First-principles data

1. Ca2AuP (Fm-3m): vdW-DF3-opt2 lowest optical phonon at the zone centre (negative if imaginary) 89.03 cm⁻¹
2. In2ZrF6 (C2/m), +2% uniaxial strain along [100]: r²SCAN lowest optical phonon at the zone centre (negative if imaginary) 33.00 cm⁻¹, mean electronic relative permittivity 3.163, long-wavelength refractive index (mean over directions) 1.779
3. Mg<sub>4</sub>SSe<sub>2</sub>Te (Pmm2, No. 25): PBEsol lowest optical phonon at the zone centre (negative if imaginary) 46.74 cm⁻¹, mean electronic relative permittivity 4.910, long-wavelength refractive index (mean over directions) 2.216
4. Li<sub>2</sub>ScTlS<sub>2</sub>Se<sub>2</sub> (P1, No. 1), -2.25% axial strain along [010] at fixed cross-section: r²SCAN lowest optical phonon at the zone centre (negative if imaginary) 61.64 cm⁻¹